At the r2SCAN meta-GGA level, ScCu5 (F-43m, cubic) shows a net magnetization of 0.00 Bohr magnetons per atom. At the r2SCAN+U+rVV10 level, B2 RbCl shows a ρ of 3.42 g/cm3. In experiments on RbCl (phase not stated), the density is 2800 kg/m³ (cubic). At the r2SCAN+D4 level, PtTeCl (P21/c) shows a mean atomic volume of 25.8 A^3/atom. At the r2SCAN+U level, Fe3CrO6 (Pc, monoclinic) shows a magnetization of 0.00 T and an energy gain of the FM state over the most stable alternative spin configuration of -197 meV per magnetic atom. According to r2SCAN meta-GGA, Na8Cd3S7 (Imm2, orthorhombic) has a ΔEf of -1.10 eV per atom. According to r2SCAN+rVV10, CaMnI4 (C2/m, monoclinic) has a maximum magnetic moment on an individual atom of 4.58 Bohr magnetons, a magnetization of 0.00 T and an energy gain of the FM state over the most stable alternative spin configuration of -2 meV per magnetic atom. At the r2SCAN meta-GGA level, tetragonal CsN3 (I4/mcm) shows an optical dielectric constant calculated with r2SCAN of 2.61. According to r2SCAN+U, Ni5Te2O12 (R-3) has a mean atomic volume of 10.3 A^3/atom. According to r2SCAN+rVV10, Ag3PS4 (C2) has a net magnetization of 0.00 Bohr magnetons per atom. At the DFT (PBE) level, CeIr5 (F-43m, cubic) shows a ΔEf of -0.06 eV per atom. At the r2SCAN meta-GGA level, TlPb(NO2)3 (P1, triclinic) shows a mean atomic volume of 18.4 A^3/atom. At the DFT (PBE) level, ScNiGe (Pnma, orthorhombic) shows a mean atomic volume of 15.7 A^3/atom. At the r2SCAN meta-GGA level, Ti6OsAs2 (P-62m, hexagonal) shows a ρ of 7.15 g/cm3, a cohesion energy of 5.38 eV per atom and an electronic density of states at the Fermi level N(EF) of 0.771 per eV per atom. According to r2SCAN meta-GGA, LiCa (Pm-3m, cubic) has a ρ of 1.21 g/cm3, a ΔE vs. competing phases of 20 meV atom⁻¹, a cohesion energy of 1.83 eV per atom and an electronic density of states at the Fermi level N(EF) of 0.82 per eV per atom. According to HSE06 hybrid DFT, BeO (Fm-3m) has a net magnetization of 0.00 Bohr magnetons per atom. According to r2SCAN+rVV10, La2NCl3 (Ibam) has a net magnetization of 0.00 Bohr magnetons per atom.